First-principles data

- TaWTe3S, sheet: DFT (LDA) (remark: doubtful: it includes the strain energy of another functional's geometry) ΔE<sub>mix</sub> vs. isostructural 2D TaWS<sub>4</sub> and 2D TaWTe<sub>4</sub> 23.35 meV atom⁻¹